| Compound | System | Method | Remark | C44 [GPa] | C55 [GPa] | C66 [GPa] |
|---|---|---|---|---|---|---|
| Sr,Nb-codoped polar orthorhombic ZrO2 (Pca2₁) with 6.25% Sr and 12.5% Nb on the cation sites | σ = 0, Zr26Nb4Sr2O64 SQS (one configuration), monodomain, direction 1 = longest axis, direction 3 = +P defined from the fluorite structure | DFT-LDA | not checked against measurements | 76 | 75 | 107 |